DFT results

- cubic PbHfO₃: r2SCAN+rVV10 electron effective mass 0.28 m_0
- cubic Ag₂HfSO₆ (space group Fm3̄m), at 7.5 GPa: HLE17 electron effective mass 0.54 m_0
- tetragonal NaCaIrH₆ (space group P4/nmm), +1.6% biaxial strain in the (001) plane, other dimensions held: mBJ electron effective mass 0.71 m_0
- SrBr2 (space group R-3m): MS1 electron effective mass 0.37 m_0
- HgZn4SeTe4 (space group Cm), at 4.5 GPa: r2SCAN electron effective mass 0.11 m_0
- hexagonal Zn₄ScAlO₇ (space group P6₃/mmc): r2SCAN electron effective mass 0.32 m_0
- trigonal TiW₂S₈ (space group P3̄m1): rev-vdW-DF2 (remark: doubtful: the gap is so narrow that the bands may be inverted) electron effective mass 1.13 m_0
- Sr2CN2H2 (space group P-3m1): rev-vdW-DF2 electron effective mass 0.82 m_0
- Sc2In2P3F3 (space group C2), -1.5% uniaxial strain along [010]: r2SCAN electron effective mass 0.28 m_0
- InSnO3 (space group P-31m): LAK electron effective mass 0.23 m_0
- triclinic ordered Sn₁.₅Ge₁.₅Cl₈ (space group P1), +4.5% uniaxial strain along [100], other dimensions held: LDA electron effective mass 1.32 m_0
- monoclinic Pb₂ZnO₂Cl₂ (space group C2/m): mBJ electron effective mass 0.53 m_0
- tetragonal LaBi₂O₄Cl (space group P4/mmm), +1% biaxial strain in the (001) plane: TASK electron effective mass 0.34 m_0
- PbH3BrClF (space group Pnma), at 1 GPa: SOGGA11 electron effective mass 2.19 m_0
- orthorhombic Ca₂GeO₄ (space group Ama2): LDA electron effective mass 0.42 m_0
- tetragonal K₂PtBr₆ (space group P4/mnc), +2.25% biaxial strain in the (001) plane: PBEsol (remark: doubtful) electron effective mass 0.58 m_0
- rhombohedral YAlB₂O₆ (space group R3̄): r2SCAN electron effective mass 1.47 m_0
- monoclinic GaAl₄BP₆ (space group Cm): optB88-vdW electron effective mass 0.36 m_0
- cubic Ne (space group Fm3̄m): MS-PBEl electron effective mass 0.78 m_0 [experiment: Ne (solid, Fm-3m): electron mass 0.5 m_e (from Wannier series of Xe impurity, impurity exciton spectra)]
- tetragonal Hf₂FePdP₂ (space group P4̄m2): HSE06 electron effective mass 0.34 m_0
- hexagonal MgCdZnSe₃ (space group P6₃mc): PBEsol+U electron effective mass 0.11 m_0
- tetragonal Cu₂ScAlSe₄ (space group I4̄2m): r2SCAN electron effective mass 1.00 m_0
- In2Sc3AlN6 (space group Pm): r2SCAN electron effective mass 0.54 m_0
- rhombohedral Ni₂FeTaO₆ (space group R3): OFR2 (remark: doubtful) electron effective mass 3.65 m_0
- rhombohedral Ba₂BiCl (space group R3̄m): WC electron effective mass 0.43 m_0
- orthorhombic BTe (space group Fmm2): LDA (remark: doubtful) electron effective mass 0.36 m_0
- C2H9N4O4Sb (space group Cc): r2SCAN+D3(BJ) electron effective mass 1.91 m_0
- monoclinic LaY₄LuO₉ (space group Cm): r2SCAN electron effective mass 1.11 m_0
- MgZnO2 (space group P3m1), -1.5% uniaxial strain along [11-20]: r2SCAN electron effective mass 0.28 m_0
- tetragonal Cs₂InI₅ (space group P4/mmm): LDA electron effective mass 0.30 m_0
- Al5Sb3Se3 (space group Pmm2): PBEsol electron effective mass 0.20 m_0
- alpha-B (space group R3̄m): GLLB-SC electron effective mass 0.63 m_0 [experiment: B (β-rhombohedral, R-3m): electron mass 4.5 m_e]